DFT results

Q: What does DFT-PBEsol give for a (1 1 0)-oriented NiFr2Cl6 surface (space group Fm-3m, cubic) (7.3 Å film)?
A: The CBM depth below vacuum is 5.68 eV.

Q: What does hybrid DFT (HSE06) give for a (0 1 0)-oriented CoTiAs surface (space group Pnma, orthorhombic) (5.5 Å film)?
A: The work function φ is 4.32 eV.

Task: estimate the hybrid DFT (HSE06) result for a tin-on-arsenic substitution in skutterudite Ru4LaAs12 (1 in 24).
Answer: substitution energy 1.31 eV

Q: What does DFT (r2SCAN) give for Al3N2P (space group Cm, monoclinic)?
A: The lattice parameter a is 12.46 angstrom, the unit-cell parameter b is 3.340 angstrom and the unit cell dimension c is 7.970 angstrom.

Task: estimate the AM05 result for a potassium-on-cesium substitution in Zn2Mg2CsAs3 (space group P-4m2, tetragonal) (1 in 4) (remark: doubtful: it includes the strain energy of another functional's geometry).
Answer: substitution energy 0.22 eV

Task: estimate the DFT-PBEsol result for Ag6LaSr2 (space group P6/mmm, hexagonal) (remark: without LO-TO splitting).
Answer: highest phonon wavenumber at q = 0 (without LO–TO splitting) 163 cm^-1

Task: estimate the DFT (r2SCAN) result for Ga substituting for In in Mg6RhIn2 (space group P31m) (1 in 12).
Answer: substitution energy 0.04 eV

Task: estimate the DFT-PBEsol result for the (010) surface of Lu2ZrO5 (space group Cmcm) (10.9 Å film).
Answer: surface energy 1.23 J m-2